Computed values

Sb2Te3 (diantimony tritelluride), knocked-on tellurium atom, tetradymite structure, recoil atom with 3 Sb bonds, 140-atom supercell at 0 K, r2SCAN+rVV10 equilibrium lattice, kicked along [-0.48 1 -0.52 -0.01], 46° off the nearest bond, line of flight 0.2 Å from the Te atom 4.3 Å ahead, one trajectory, recoil energy 14.3 eV | r2SCAN molecular dynamics | recoil atom kinetic energy after 884.17 fs 0.15 eV